Calculated properties

ordered MoSe₀.₅S₁.₅, indium at the molybdenum position (In_Mo) (next to 4 S and 2 Se) in a sheet, with 25% indium by DFT (PBEsol) => out-of-plane distance between the outermost atoms 3.511 Å, ⟨dNN⟩ (dopant site, 6-fold coordination) 2.604 Å, relative variation of the area per atom 9.084 %
MoTe₂, neutral tellurium vacancy (V_Te) (site 2 of 2) in a sheet, 36 atoms per supercell by DFT (PBE) => out-of-plane distance between the outermost atoms 4.162 Å, average outward breathing displacement of the defect's nearest neighbours 0.092 Å, maximum change in position of a host atom 0.136 Å
In2Al2Se3Te3, neutral Te-on-In antisite (5-fold site) in a sheet, 20-atom cell by DFT (PBE) => out-of-plane distance between the outermost atoms 6.937 Å, average outward breathing displacement of the defect's nearest neighbours 0.060 Å, maximum change in position of a host atom 0.219 Å
ordered BiSbSe₁.₅Te₁.₅, neutral tellurium-on-selenium antisite defect (Te_Se) (next to 3 Bi and 3 Sb) in a sheet, 20 atoms per supercell by DFT (PBE) => out-of-plane distance between the outermost atoms 7.420 Å, average outward breathing displacement of the defect's nearest neighbours 0.083 Å, maximum change in position of a host atom 0.162 Å
PtSSe, neutral sulfur-on-platinum antisite defect (S_Pt) in a sheet, 36 atoms per supercell by DFT (PBEsol) => out-of-plane distance between the outermost atoms 2.674 Å, average outward breathing displacement of the defect's nearest neighbours 0.055 Å, maximum change in position of a host atom 0.201 Å
Se₆TaTi₂, phosphorus at the selenium position (P_Se) (next to 3 Ti) in a sheet, with 5.56% phosphorus by DFT (r2SCAN) => out-of-plane distance between the outermost atoms 3.138 Å, ⟨dNN⟩ (dopant site, 3-fold coordination) 2.389 Å, relative variation of the area per atom 0.109 %
SnPbSSe, neutral Pb-on-Se antisite in a sheet, 36-atom cell by DFT (LDA) => out-of-plane distance between the outermost atoms 3.767 Å, average outward breathing displacement of the defect's nearest neighbours -0.084 Å, maximum change in position of a host atom 0.379 Å
Sb4AsTe4Br, neutral Te vacancy (site 2 of 4) in a sheet, 20-atom cell by DFT (PBEsol) => out-of-plane distance between the outermost atoms 7.428 Å, average outward breathing displacement of the defect's nearest neighbours -0.189 Å, maximum change in position of a host atom 0.792 Å
HfSeTe, neutral tellurium-on-selenium antisite defect (Te_Se) in a sheet, 36 atoms per supercell by DFT (PBEsol) => out-of-plane distance between the outermost atoms 3.665 Å, average outward breathing displacement of the defect's nearest neighbours 0.026 Å, maximum change in position of a host atom 0.044 Å
H₂Mg₂O₃ [P3̄m1], 2D form, number of layers: 1 by PBE+D3(BJ) => out-of-plane distance between the outermost atoms 6.465 Å, cell parameter a 3.066 Å
HfS₆TaZr, neutral sulfur vacancy (V_S) (next to 1 Hf and 2 Ta) in a sheet, 27 atoms per supercell by DFT (PBE) => out-of-plane distance between the outermost atoms 3.216 Å, average outward breathing displacement of the defect's nearest neighbours 0.401 Å, maximum change in position of a host atom 0.460 Å
Hf₃SSe₂Te₃, neutral tellurium vacancy (V_Te) (site 2 of 3) in a sheet, 27 atoms per supercell by DFT (PBE) => out-of-plane distance between the outermost atoms 3.537 Å, average outward breathing displacement of the defect's nearest neighbours 0.305 Å, maximum change in position of a host atom 0.317 Å
Cl₂Co, neutral chlorine vacancy (V_Cl) in a sheet, 36 atoms per supercell by DFT (PBE) => out-of-plane distance between the outermost atoms 2.761 Å, average outward breathing displacement of the defect's nearest neighbours 0.271 Å, maximum change in position of a host atom 0.275 Å
Cl₆GeZn, neutral germanium-on-zinc antisite defect (Ge_Zn) in a sheet, 32 atoms per supercell by DFT (PBE) => out-of-plane distance between the outermost atoms 2.828 Å, average outward breathing displacement of the defect's nearest neighbours 0.169 Å, maximum change in position of a host atom 0.179 Å
SrCa2F6, (110) film, about 10 Å thick ({111} on the underlying cubic axes), with H for the outermost F by DFT (PBE) => out-of-plane distance between the outermost atoms 8.200 Å, minimum distance d_min from a substitution site to any atom in the rest of the slab 2.386 Å
Te₂W, antimony at the tellurium position (Sb_Te) in a sheet, with 7.14% antimony and +1% equibiaxial strain in the sheet plane by DFT (PBEsol) => out-of-plane distance between the outermost atoms 3.813 Å, ⟨dNN⟩ (dopant site, 3-fold coordination) 2.765 Å, relative variation of the area per atom 0.000 %